First-principles data

PBE gives fluorite-type Al₂Cu in Fm3̄m a softest optical mode frequency at q = 0 (negative if unstable) of 262.8 cm⁻¹.

SevenNet-0 (machine-learned potential) gives CaPbTi₂O₆ in Imm2 a softest optical mode frequency at q = 0 (negative if unstable) of -93.88 cm⁻¹.

PET-OMat-S+D3(BJ) (machine-learned potential) predicts that AlB2P2Sb in P3m1 has a softest optical mode frequency at q = 0 (negative if unstable) of 93.13 cm⁻¹.

PBE+D3(BJ) predicts that BeZnSeTe in Pmm2 has a softest optical mode frequency at q = 0 (negative if unstable) of 41.63 cm⁻¹ and an average high-frequency dielectric constant of 7.419.

PET-OMat-S (machine-learned potential) gives Sb₂S₂Te in I4/mmm a softest optical mode frequency at q = 0 (negative if unstable) of -72.56 cm⁻¹.

PET-OMat-S (machine-learned potential) gives ZrNi₆Ge₃Si₃ in P6̄m2 a softest optical mode frequency at q = 0 (negative if unstable) of -88.23 cm⁻¹.

PET-MAD-S 1.6 (machine-learned potential) predicts that ZrZn₃ in Fm3̄m has a softest optical mode frequency at q = 0 (negative if unstable) of 141.8 cm⁻¹.

GFN1-xTB (tight binding) gives rocksalt indium nitride in Fm3̄m (ε_biax = +0.75% in the (001) plane) a softest optical mode frequency at q = 0 (negative if unstable) of 241.2 cm⁻¹.

PET-OMat-S (machine-learned potential) gives CrGa₄ in Immm (remark: not the ground state) a softest optical mode frequency at q = 0 (negative if unstable) of -52.00 cm⁻¹.

PBE gives magnesium silicon nitride (MgSiN₂) in R3m (ε_biax = +3% in the (0001) plane) a softest optical mode frequency at q = 0 (negative if unstable) of 212.8 cm⁻¹.

PBE+D3(BJ) predicts that Ge3Sn in P3m1 has a softest optical mode frequency at q = 0 (negative if unstable) of 36.80 cm⁻¹.

PBEsol predicts that nickel disilicide (NiSi₂) in Fm3̄m has a softest optical mode frequency at q = 0 (negative if unstable) of 310.0 cm⁻¹.